Simulation summary

MoH2(EtCp)2 adsorbed on Mo(110) precovered with 9.1 H per nm², 1.75 nm² cell by r²SCAN+rVV10//rev-vdW-DF2 (remark: the same calculation in rev-vdW-DF2 missed its lab check on clean surfaces; an adsorbate's ring lies on the surface, and has nearly left its metal; it may split as it lands) => shift in adsorption energy vs. the clean surface (positive if weaker) 0.36 eV
NH3 adsorbed on Rh(211) precovered with 1.7 (Cp) per nm², 1.78 nm² cell by rev-vdW-DF2 (remark: this method missed its lab check on clean surfaces; the search may have missed a lower arrangement of the layer; the clean surface's cell may differ in width) => shift in adsorption energy vs. the clean surface (positive if weaker) 0.21 eV
N₂H₄ adsorbed at Ru(0001) with 1.9 nm⁻² of pre-adsorbed chd, 1.59 nm² cell, chd: 1,3-cyclohexadiene by rev-vdW-DF2 (remark: this method missed its lab check on clean surfaces; the clean surface's cell may differ in width) => shift in adsorption energy vs. the clean surface (positive if weaker) 0.49 eV